Calculated properties

Ca₃N₂ (No. 12), electron transport
functional: HSE06 with spin–orbit coupling
600 K Seebeck coefficient when doped to 1e+18 carriers per cubic centimeter: -429 μV/K
600 K Seebeck coefficient when doped to 1e+19 carriers per cubic centimeter: -236 μV/K
600 K Seebeck coefficient when doped to 1e+20 carriers per cubic centimeter: -88 μV/K

BaMg2(AsO4)2 (R-3), electrons
functional: HSE06 with spin–orbit coupling
600 K Seebeck coefficient when doped to 1e+18 carriers per cubic centimeter: -476 μV/K
600 K Seebeck coefficient when doped to 1e+19 carriers per cubic centimeter: -282 μV/K
600 K Seebeck coefficient when doped to 1e+20 carriers per cubic centimeter: -112 μV/K